Computed values

When CdGaBrCl4 in C2/m, #12 is calculated with r2SCAN+rVV10, the electron mass (along b) is 0.41 m_e, the electron mass (at 2° from a) is 0.48 m_e and the electron mass (at 2° from the normal to the ab plane) is 0.99 m_e. When TaAgAu2 in P4/mmm, #123 is calculated with r2SCAN, the states at the Fermi level is 0.54 per eV per atom. We ran r2SCAN on the 237Np Mössbauer spectrum of Rb2TlNpBr6 in P21/c and found that its isomer shift against NpAl2 (Np) is 29 mm/s. We ran r2SCAN on primitive tetragonal LuRh4B4 and found that its interband ε2 (0.5 eV) is 54, its interband ε2 (0.75 eV) is 39, its interband ε2 (1 eV) is 25, its interband ε2 (1.25 eV) is 25, its interband ε2 (1.5 eV) is 27 and its interband ε2 (2 eV) is 20. When FeOF in P21 is calculated with r2SCAN+U, the electron density of states mass is 11 m_e, the effective density of conduction states at 300 K is 9.4e+20 per cm³, the distance to the next conduction band of its spin is 0.02 eV, the hole mass is 2.4 m_e, the hole density of states mass is 3.3 m_e and the effective density of valence states at 300 K is 1.5e+20 per cm³. We ran r2SCAN on NdCuSb2 in P4/nmm, #129 and found that its mean Bader charge (Nd) is 1.53 e, its mean Bader charge (Cu) is -0.08 e and its mean Bader charge (Sb) is -0.72 e. We ran r2SCAN on KAc(NH2)4 in C2/c, #15 and found that its distance to the next valence band is 0.04 eV. We ran r2SCAN on LiBC in P63/mmc and found that its gap slope with pressure is -2.2 meV/GPa, its calculated gap slope with log volume is 0.28 eV, its calculated least direct gap slope with log volume is -0.60 eV and its hydrostatic bulk modulus is 129 GPa. When Ba2Au3Al4Si in P-4m2, #115 is calculated with r2SCAN, the plasma frequency is 4.03 eV, the rms Fermi velocity is 5.16 ×10⁵ m/s, the resistivity times mean free path is 16.7 ×10⁻¹⁶ Ω m², the lowest plasma frequency is 2.27 eV, the highest plasma frequency is 4.66 eV and the resistivity times mean free path along best axis is 12.6 ×10⁻¹⁶ Ω m². We ran r2SCAN on NaPb2IO6 in P21/c, #14 and found that its energy above hull is 0.0 meV/atom, its cohesive energy is 3.57 eV/atom, its density is 7.77 g/cm³ and its formation energy with spin-orbit coupling is -0.992 eV/atom. We ran r2SCAN+rVV10 on LaPtSb in P63/mmc and found that its permittivity at 633 nm (ε1) is 3.2 and its permittivity at 633 nm (ε2) is 17. We ran r2SCAN on V2MoFe in P4/mmm, #123 and found that its quadrupole coupling size (Mo) is 2.41 MHz, its highest NQR line (Mo) is 0.723 MHz, its field gradient Vzz (Fe) is -2.81 ×10²¹ V/m² and its field gradient's asymmetry (Fe) is 0.00. We ran r2SCAN+rVV10 on C18H30F2O2P2 in P-1, #2 and found that its mean Bader basin volume (C) is 9.3 Å³, its mean Bader basin volume (H) is 6.4 Å³, its mean Bader basin volume (P) is 15.7 Å³, its mean Bader basin volume (O) is 16.7 Å³ and its mean Bader basin volume (F) is 14.5 Å³. When BaCaLaBiO6 in P-1, #2 is calculated with HSE06, the calculated least direct gap is 3.81 eV, the calculated band gap with spin-orbit coupling is 3.43 eV and the calculated least direct gap with spin-orbit coupling is 3.85 eV. We ran r2SCAN on Sc3IrZn2 in Cmmm, #65 and found that its volume is 17.7 Å³ per atom. When Cs3Ta2S11 in P21/c, #14 is calculated with r2SCAN+rVV10, the electron density of states mass is 7.7 m_e, the effective density of conduction states at 300 K is 5.4e+20 per cm³, the distance to the next conduction band is 0.00 eV, the hole mass is 8.5 m_e, the hole density of states mass is 5.0 m_e and the effective density of valence states at 300 K is 2.8e+20 per cm³.